First-principles data

At the PBEsol ΔSCF on r2SCAN+rVV10 geometries level, a C atom (bonded to H, O and 2 C) of intact adsorbed AlMe2(OiPr) on bare Ir(111) (coverage 0.98 per nm²) (remark: its lab check passed, but had no case like this; partly dissociated, with a bond stretched by over 18%) shows a C 1s core-level binding energy relative to EF (calibrated against one experimental peak) of 285.64 eV.
According to r2SCAN+rVV10, the reaction Si-Si + NH3 → Si-NH2 + H-Si of one molecule with one Si-Si bond in hydrogenated amorphous silicon-carbon alloy (a-SiC:H) with 42 at.% H (model composition Si40C44H60) (one typical site, d(Si–Si) = 2.31 Å, attacked Si coordination 1 H + 2 C + 1 Si, leaving Si coordination 2 C + 2 Si, angles to the bond at the leaving atom 103°, 113°, 114°) (remark: this method missed its lab check on reaction energies; the glass is a bond-switching model) has a reaction energy relative to the gas-phase molecule and the pristine glass (negative = exothermic) of 0.93 eV.
According to r2SCAN meta-GGA, the O-site N dopant in amorphous InGaZnO (In/Ga/Zn = 3/2/1) (O site coordinated by one Ga (1.87 Å), two Zn (2.04, 2.09 Å) and one In (2.10 Å) in the pristine host) (remark: a learned potential made the glass; not checked against measurements, and a related check on crystals missed; a single hole may be bound too weakly; one site in one model) has a charge-state transition level (0/-) under the CBM of 0.78 eV and a charge-state transition level (0/-) referenced to the VBM of 0.63 eV.
According to optB86b-vdW on r2SCAN geometries, Al vacancy hopping in hexagonal Ti2AlC in P63/mmc (matrix self-diffusion) (remark: the same calculation in r2SCAN missed its lab check; diffusion in real samples may be far faster) has a Q with thermal equilibrium vacancies (relative to bulk Al) of 3.79 eV.
At the transition-state theory on r2SCAN+rVV10 level, bis(cyclopentadienyl)dihydridomolybdenum adsorbed on a full inhibitor layer of aniline (bound by aniline → C6H6N* + ½ H2; 2.0 per nm²), less one molecule per cell, on clean W(110) surface (1.48 nm² periodic slab model) (remark: not checked against measurements; with estimated vibrations) shows an Arrhenius E_des for intact molecular desorption at 250 °C of 4.86 eV, a log₁₀ of the Arrhenius prefactor for desorption of the intact molecule, in s⁻¹, at 250 °C of 17.9, a decadic logarithm of the molecular desorption rate constant in s⁻¹ at 150 °C of -40.0, a decadic logarithm of the molecular desorption rate constant in s⁻¹ at 250 °C of -28.9 and a decadic logarithm of the molecular desorption rate constant in s⁻¹ at 350 °C of -21.4.
According to r2SCAN+rVV10, one H2 molecule in glassy HfO2 (lowest-energy interstitial site of one cell, centre 2.41 Å from the nearest pristine host atom, shortest contact with the host H···O 2.20 Å) (remark: not checked against measurements; a learned potential made the glass; for the intact gas, which may also react with the glass) has a solution energy (relative to the free gas, negative if bound) of -0.05 eV and a solution-energy zero-point correction ΔE_ZPE of 0.15 eV.
At the ωB97M-V/SMD//B3LYP-D4 level, the aqueous cleavage of the Si-Br bond of Si(SiH3)3-Br (a cluster model of silicon after a halogen's etch) by water (helped by NH4⁺) (explicit solvation by 3 further H2O, 1 mol dm⁻³ etchant, by an associative mechanism) (remark: this method missed its lab check) shows a gas-phase ΔEel part of the activation Gibbs energy at 25 °C of 28.7 kJ/mol, a continuum solvation term of the activation Gibbs energy ΔG‡ at 25 °C of -59.3 kJ/mol, a ZPE contribution to ΔG‡ at 25 °C of 10.2 kJ/mol, a thermal contribution to the activation enthalpy (excluding zero-point energy) at 25 °C of -0.9 kJ/mol and a ΔG‡ − ΔH‡ at 25 °C (entropic term, −TΔS‡) of 56.4 kJ/mol.
According to PBE0-D3(BJ)//ωB97X-D3(BJ), dissociative electron attachment to gas-phase HfFCl3 yielding F⁻ and HfCl3 (remark: not checked against measurements) has a 0 K thermochemical threshold energy of 3.49 eV.
At the r2SCAN+rVV10 level, a top Cu atom (originally bonded to 1 O) carrying 1 OCH3 (the surface has 1 H on its O atoms) on bare Cu2O(111) (1.24 nm² cell) (remark: its electronic state is in doubt) shows a Bader partial charge on the copper atom of 0.59 e, a total ligand charge by Bader partitioning of -0.59 e, an outward displacement of the Cu atom of 0.07 Å, a shortest bond length between the Cu atom and the surface of 1.83 Å and a Nb(Cu–surface), remaining of 1.
According to optB88-vdW on rev-vdW-DF2 geometries, an ordered monolayer of the phosphonic acid C6H7O3P (R-PO(OH)2 → RPO3H* + ½ H2, R = phenyl) on bare Au(111) surface (areal density 4.58 nm⁻², 2-molecule supercell) (remark: not checked against measurements; without the herringbone reconstruction) has a per-molecule reaction energy ΔEr (from the uncoated surface and gaseous reactant, ΔEr < 0 favorable) of -1.10 eV.
At the rev-vdW-DF2 level, Si-terminated PtSi(011) slab (axes b < a < c) carrying adsorbed SiH2SiH2 shows a shortest adsorbate-surface Si-Si bond length of 2.35 Å, a Si–H bond length in the adsorbate of 1.50 Å and an internal Si-Si bond length of the adsorbate of 2.38 Å.
According to DFT (PBEsol), LaRh3 in R-3m (r2SCAN structure) has a ballistic conductance per unit area across the (0001) plane of 0.521 ×10¹⁵ S/m², a ballistic conductance per unit area across the (10-10) plane of 0.622 ×10¹⁵ S/m², a ballistic conductance per unit area across the (11-20) plane of 0.637 ×10¹⁵ S/m² and a ballistic conductance per unit area across the (10-11) plane of 0.616 ×10¹⁵ S/m².
According to HSE06 hybrid DFT, Cu at the Ti position in anatase (titanium dioxide) (charge -2, spin 1/2, about C2v symmetry, nucleus: Cu with 6 O at 1.95 to 2.32 Å, part of the defect and with the most spin) has a N↑ − N↓ in the atom's Voronoi cell of 0.785 electrons, an integrated s spin density inside the atomic PAW sphere of 0.007 electrons, an atomic p spin population ρp (PAW sphere) of -0.001 electrons and a d-orbital spin population in the atom's PAW sphere of 0.785 electrons.
At the HSE06 hybrid DFT level, a near-interface C dangling bond with three Si neighbours in SiO2 on the polar 4H-SiC surfaces (0.8 Å into the 4H-SiC from interface 2, the C face, (000-1), of 4H-SiC against SiO2, total charge 0, reaction: C• + NH3 → C-NH2 + H) (remark: one path at one site in one model; not checked against measurements) shows an initial-state energy on the reaction path, measured from the bare neutral dangling bond and isolated NH3 of -0.53 eV, an energy at the top of the minimum-energy path relative to the unreacted neutral dangling bond and isolated NH3 of 2.90 eV and a relative energy of the final state (zero: separated neutral dangling bond and NH3 gas molecule) of 1.80 eV.
At the ωB97M-V//ωB97X-D3(BJ) level, the insertion reaction HfCl4 + SiF2 → Hf(SiClF2)Cl3 in the gas phase (remark: this method missed its lab check on transition metals' reaction enthalpies; the bond is only partly broken in the product) shows a ΔH_rxn at 298 K of -14.6 kJ/mol, a ΔrG(100 °C, 1 bar) of 42.5 kJ/mol, a ΔrG(200 °C, 1 bar) of 58.5 kJ/mol, a ΔrG(300 °C, 1 bar) of 74.4 kJ/mol and a ΔrG(400 °C, 1 bar) of 90.2 kJ/mol.
At the r2SCAN ΔSCF level, Mg on Zn's site next to Si on Ga's site in InGaZnO4 in P2/m (Ga and Zn ordered in rows, charge +1, atom: Si with 4 O at 1.63 to 1.68 Å, part of the defect) (remark: such values missed their lab check; the frozen core may make Si's shifts 10 to 20% too large) shows a Si 2p core-level binding energy shift relative to substitutional Si on the Ga site in charge state +1 of 0.00 eV, an initial-state component of the Si 2p XPS chemical shift, referenced to silicon substituting for gallium in the +1 charge state of -0.03 eV and a core-hole screening contribution to the Si 2p binding-energy shift with respect to substitutional Si_Ga with charge +1 of 0.03 eV.
At the DFT-LDA level, dysprosium-doped wurtzite GaN (33.3% of cation sites) (fully relaxed, single Ga32Dy16N48 SQS) (remark: not checked against measurements) shows a piezoelectrically stiffened longitudinal sound velocity along the c axis of 5.78 km s⁻¹.
At the harmonic transition-state theory on RPBE//rev-vdW-DF2 level, the reaction Co(CH3CH(CH2)CH3)(tmeda)Cl* + H* → Co(tmeda)Cl* + CH3CH(CH3)CH3* on Al/Co-terminated CoAl(110) (tmeda: tetramethylethylenediamine) (remark: a bond is so stretched that an adsorbate may be little more than its pieces; may include the slab's own magnetism; the barrier may be far too high, as the path may not begin at the reactant's lowest pose; the path may not begin at the reactant's pose; further bonds break past the saddle) shows a log10(kf/s⁻¹) at 200 °C, per site at unit coverages of 3.9, a log10(kf/s⁻¹) at 300 °C, per site at unit coverages of 5.5 and a log10(kf/s⁻¹) at 400 °C, per site at unit coverages of 6.7.
At the HISS level, a near-interface Ga dangling bond with three N back-bonds at Al2O3/Al0.25Ga0.75N(0001) (0.9 Å into the Al0.25Ga0.75N from interface 1, the Ga face, (0001), of Al0.25Ga0.75N against Al2O3, total charge 0, reaction: Ga• + H2 → Ga-H + H) (remark: one path at one site in one model; not checked against measurements) shows an initial-state energy on the reaction path, measured from the bare neutral dangling bond and isolated H2 of 0.86 eV, an energy at the top of the minimum-energy path relative to the unreacted neutral dangling bond and isolated H2 of 1.54 eV and a reaction energy at infinite separation of reactants and products of 1.17 eV.
At the HSE06 hybrid DFT level, Zn on Si's site in α-quartz SiO2 in P3221 (in its lowest form at each charge) (remark: the supercell may bias an open shell's anisotropy; not checked against measurements) shows a lowest eigenvalue of the elastic dipole tensor in charge state -1, with the Fermi level at the VBM (positive for lattice expansion) of 0.2 eV, an intermediate principal value of the elastic dipole tensor (positive = expansive) for charge state -1, Fermi level at the VBM of 0.7 eV and a largest principal value of the elastic dipole tensor in charge state -1 with the Fermi level at the VBM (positive for lattice expansion) of 6.2 eV.
At the transition-state theory on r2SCAN+rVV10 level, aniline adsorbed on hydroxylated wurtzite ZnO(0001) (5.6 bridging OH/nm²) (A = 1.08 nm², P = 10 Pa) (remark: not checked against measurements; includes a rearrangement of the surface; the polar slab has an unscreened field) shows a common logarithm of the fraction of sites occupied by the intact molecule at equilibrium at 250 °C, disregarding reactions of 0.0.
At the r2SCAN+rVV10 level, ilmenite GdAlO3 (R-3, stress-free) (remark: not checked against measurements; the ilmenite-type cell's phonons weren't tested) shows an average bond length dav of Gd of 2.274 Å, a Gd effective coordination number of 5.5, an average bond length dav of Al of 1.940 Å and an Al effective coordination number of 5.9.
According to r2SCAN meta-GGA, a Ga atom (neighbours O at 1.82, 1.86 and 1.89 Å; nearest metal Zn at 2.57 Å; 4.32 Å from the defect) with the most spin in its sphere at an O vacancy holding one H (charge 0; as H on metal; the missing O was bonded to 2 In and 2 Zn; nearest metals Zn at 1.9 Å, In at 2.1 Å, In at 2.3 Å, Zn at 2.4 Å and Ga at 2.7 Å) in amorphous In-Ga-Zn oxide (In:Ga:Zn = 2:1:2) (remark: a learned potential made the glass; it may ionize in a larger cell; this form is never the stable one in HSE06) has a local s spin magnetization inside the PAW sphere of 0.124 electrons, a p-electron spin moment of the atom within its PAW sphere of 0.116 electrons and a d-projected spin population within the atomic PAW sphere of 0.002 electrons.
According to r2SCAN-D4//ωB97X-D3(BJ), the gas-phase abstraction MoH2Cp2 + H → MoHCp2 + H2 (remark: the same calculation in ωB97M-V missed its lab check on transition metals' reaction enthalpies) has a ΔH_rxn at 298 K of -148.3 kJ/mol.